Computed values

Formula	Case	Theory	Remark	As 3d5/2 chemical shift referenced to the substrate's own As 3d5/2 line [eV]
pristine GaAs(110)	surface As atom (bonded to 3 Ga, and to Zr of the adsorbate; 0.1 Å below the adsorbate-free surface's top heavy atom) beside intact adsorbed ZrCp(NMe2)3, adsorbed at an areal density of 0.74/nm²	HSE06 ΔSCF on r2SCAN+rVV10 geometries	its lab check passed, but had no case like this	-0.36
bare In0.5Ga0.5As(110)	surface As atom (bonded to 2 Ga and In, and to O of the adsorbate; 0.6 Å below the adsorbate-free surface's top heavy atom) beside intact adsorbed O3, coverage 0.69 per nm²	PBEsol ΔSCF on r2SCAN+rVV10 geometries	its lab check passed, but had no case like this; the alloy is an ordered stand-in; at best metastable, as a reacted form is lower	1.03